Computed values

We ran HSE06@PBE on Li2TaNbO6 (space group R-3) (+3% uniaxial strain along [11-20]) and found that its calculated direct band gap is 4.720 eV.